Computed values

| compound | symmetry | method | result | experiment |
|---|---|---|---|---|
| PuRhB₄ | Pbam | r2SCAN | mass per unit volume 10.49 g/cm3; E_hull (compound itself excluded from the hull) 19 meV/atom; crystal binding energy relative to isolated atoms 6.16 eV atom⁻¹; total density of states (TDOS) at EF 0.25 per eV per atom | - |
| YAlTeO6 | P-31c | r2SCAN+rVV10 | mass per unit volume 5.32 g/cm3; E_hull (compound itself excluded from the hull) -5 meV/atom; crystal binding energy relative to isolated atoms 5.74 eV atom⁻¹ | - |
| La3BiO6 | P21/m | r2SCAN | mass per unit volume 7.39 g/cm3; crystal binding energy relative to isolated atoms 6.18 eV atom⁻¹ | - |
| Ag₂SnSe₂S | Cmc2₁ | r2SCAN+rVV10 | mass per unit volume 5.58 g/cm3; E_hull (compound itself excluded from the hull) 39 meV/atom; crystal binding energy relative to isolated atoms 3.31 eV atom⁻¹ | - |
| Fe₂Ga₃ | P3̄m1 | r2SCAN | mass per unit volume 7.24 g/cm3; E_hull (compound itself excluded from the hull) 8 meV/atom; crystal binding energy relative to isolated atoms 3.67 eV atom⁻¹; total density of states (TDOS) at EF 0.30 per eV per atom | - |
| Ca₂NdRuO₆ | Pc | r2SCAN | mass per unit volume 5.38 g/cm3; E_hull (compound itself excluded from the hull) -17 meV/atom | - |
| Zn₂TeSe | R3m | r2SCAN+rVV10 | mass per unit volume 5.55 g/cm3; E_hull (compound itself excluded from the hull) 31 meV/atom; crystal binding energy relative to isolated atoms 2.79 eV atom⁻¹ | - |
| BaCd₂Cl₆ | P3̄1m | r2SCAN | mass per unit volume 3.57 g/cm3; E_hull (compound itself excluded from the hull) 27 meV/atom; crystal binding energy relative to isolated atoms 3.21 eV atom⁻¹ | - |
| Sr₇Zr(BO₃)₆ | R3̄ | r2SCAN | mass per unit volume 4.11 g/cm3; E_hull (compound itself excluded from the hull) -1 meV/atom; crystal binding energy relative to isolated atoms 6.45 eV atom⁻¹ | - |
| HfTa₂AlC₂ | P6₃/mmc | r2SCAN | mass per unit volume 11.94 g/cm3; E_hull (compound itself excluded from the hull) 2 meV/atom; crystal binding energy relative to isolated atoms 7.62 eV atom⁻¹; total density of states (TDOS) at EF 0.25 per eV per atom | - |
| CsBaPO₄ | P2₁/m | r2SCAN | mass per unit volume 4.25 g/cm3; E_hull (compound itself excluded from the hull) 27 meV/atom; crystal binding energy relative to isolated atoms 5.32 eV atom⁻¹ | - |
| RbGeBr₃ | Pna2₁ | r2SCAN+rVV10 | mass per unit volume 3.90 g/cm3; E_hull (compound itself excluded from the hull) -5 meV/atom; crystal binding energy relative to isolated atoms 3.05 eV atom⁻¹ | - |
| Fe₂CoB₂ | P4/mbm | r2SCAN | mass per unit volume 7.36 g/cm3; E_hull (compound itself excluded from the hull) 27 meV/atom; crystal binding energy relative to isolated atoms 5.52 eV atom⁻¹; total density of states (TDOS) at EF 0.51 per eV per atom | - |
| BaMgSbF | P4/nmm | r2SCAN | mass per unit volume 4.81 g/cm3; E_hull (compound itself excluded from the hull) -29 meV/atom; crystal binding energy relative to isolated atoms 4.00 eV atom⁻¹ | - |
| Y2MnCrO6 | P21/c | r2SCAN | mass per unit volume 5.71 g/cm3; E_hull (compound itself excluded from the hull) 7 meV/atom; crystal binding energy relative to isolated atoms 6.32 eV atom⁻¹ | - |
| Fe3Al | Fm-3m | r2SCAN | mass per unit volume 6.67 g/cm3; E_hull (compound itself excluded from the hull) 46 meV/atom; crystal binding energy relative to isolated atoms 4.54 eV atom⁻¹; total density of states (TDOS) at EF 1.13 per eV per atom | density 6720 kg/m³ (DO3, nominal Fe3Al, alloy listed with about 2.5 wt% Cr and 1 wt% Nb) |
| Cu₃Nb₂O₈ | P1̄ | r2SCAN | mass per unit volume 5.59 g/cm3; E_hull (compound itself excluded from the hull) 28 meV/atom; crystal binding energy relative to isolated atoms 5.52 eV atom⁻¹ | - |
| Ca₃PCl₃ perovskite | - | r2SCAN+rVV10 | mass per unit volume 2.37 g/cm3; E_hull (compound itself excluded from the hull) -29 meV/atom; crystal binding energy relative to isolated atoms 4.38 eV atom⁻¹ | - |
| orthorhombic SrRuO₃ | - | r2SCAN | mass per unit volume 6.48 g/cm3; E_hull (compound itself excluded from the hull) -19 meV/atom; crystal binding energy relative to isolated atoms 5.37 eV atom⁻¹; total density of states (TDOS) at EF 0.24 per eV per atom | density 6518 kg/m³ (orthorhombic perovskite) |
| Ba₂Sn₂Bi | Immm | r2SCAN | mass per unit volume 6.39 g/cm3; E_hull (compound itself excluded from the hull) 133 meV/atom; crystal binding energy relative to isolated atoms 3.30 eV atom⁻¹; total density of states (TDOS) at EF 0.65 per eV per atom | - |
| Zr2ZnAs | P21/m | r2SCAN | mass per unit volume 7.22 g/cm3; E_hull (compound itself excluded from the hull) 39 meV/atom; crystal binding energy relative to isolated atoms 4.78 eV atom⁻¹; total density of states (TDOS) at EF 0.44 per eV per atom | - |
| Ta6Co16Ge7 | Fm-3m | r2SCAN | mass per unit volume 11.61 g/cm3; E_hull (compound itself excluded from the hull) 94 meV/atom; crystal binding energy relative to isolated atoms 5.40 eV atom⁻¹; total density of states (TDOS) at EF 0.54 per eV per atom | - |
| Zr6RhTe2 | P-62m | r2SCAN | mass per unit volume 7.69 g/cm3; E_hull (compound itself excluded from the hull) -39 meV/atom; crystal binding energy relative to isolated atoms 5.63 eV atom⁻¹; total density of states (TDOS) at EF 0.60 per eV per atom | - |
| RhSbAs | P2₁/c | r2SCAN+rVV10 | mass per unit volume 8.50 g/cm3; E_hull (compound itself excluded from the hull) -25 meV/atom; crystal binding energy relative to isolated atoms 4.46 eV atom⁻¹ | density 8.55 g/cm³ (arsenopyrite, 298 K) |
| LaMnSi₂ | Cmcm | revTPSS | mass per unit volume 5.73 g/cm3; total density of states (TDOS) at EF 0.29 per eV per atom | - |
| CuAg5 | P4/mmm | r2SCAN | mass per unit volume 10.22 g/cm3; E_hull (compound itself excluded from the hull) 44 meV/atom; crystal binding energy relative to isolated atoms 3.00 eV atom⁻¹; total density of states (TDOS) at EF 0.26 per eV per atom | - |
| FeVSbO₆ | P4₂nm | r2SCAN+U | mass per unit volume 5.63 g/cm3; E_hull (compound itself excluded from the hull) -3 meV/atom | - |
| CrUO₄ | Pbcn | r2SCAN+U | mass per unit volume 8.02 g/cm3; E_hull (compound itself excluded from the hull) -31 meV/atom | - |
| C15b HfNi₅ | - | OFR2 | mass per unit volume 10.96 g/cm3; total density of states (TDOS) at EF 1.09 per eV per atom | - |
| Hf₂TiN | Immm | r2SCAN | mass per unit volume 10.72 g/cm3; E_hull (compound itself excluded from the hull) 60 meV/atom; crystal binding energy relative to isolated atoms 6.57 eV atom⁻¹; total density of states (TDOS) at EF 0.45 per eV per atom | - |
| AgSbTe | Pnma | r2SCAN+rVV10 | mass per unit volume 6.06 g/cm3; E_hull (compound itself excluded from the hull) 64 meV/atom; crystal binding energy relative to isolated atoms 2.84 eV atom⁻¹ | - |
| CuScSeS | C2/m | r2SCAN | mass per unit volume 4.66 g/cm3; E_hull (compound itself excluded from the hull) 1 meV/atom; crystal binding energy relative to isolated atoms 4.74 eV atom⁻¹ | - |